Compound, Space group, Theory, Remark, Result
orthorhombic ordered Mg0.5Zn0.5Se, Pmn21, r2SCAN and r2SCAN+rVV10, signs depend on the cell's orientation, clamped-ion electro-optic coefficient r13 1.55 pm/V; clamped-ion electro-optic coefficient r51 1.58 pm/V; clamped-ion electro-optic coefficient r23 -1.42 pm/V; clamped-ion electro-optic coefficient r42 -1.40 pm/V; clamped-ion electro-optic coefficient r33 0.07 pm/V
AgBS2, R3c, DFT-r2SCAN, signs depend on the cell's orientation, clamped-ion electro-optic coefficient r22 -2.14 pm/V; clamped-ion electro-optic coefficient r51 1.74 pm/V; clamped-ion electro-optic coefficient r13 1.23 pm/V; clamped-ion electro-optic coefficient r33 0.57 pm/V
orthorhombic ordered Cd0.5Zn0.5S, Pmc21, DFT-r2SCAN, signs depend on the cell's orientation, clamped-ion electro-optic coefficient r33 -1.83 pm/V; clamped-ion electro-optic coefficient r23 0.89 pm/V; clamped-ion electro-optic coefficient r42 0.88 pm/V; clamped-ion electro-optic coefficient r51 0.65 pm/V; clamped-ion electro-optic coefficient r13 0.68 pm/V
Ti3GeO8, C222, DFT-r2SCAN, signs depend on the cell's orientation, clamped-ion electro-optic coefficient r63 -0.92 pm/V; clamped-ion electro-optic coefficient r41 -0.93 pm/V; clamped-ion electro-optic coefficient r52 -0.91 pm/V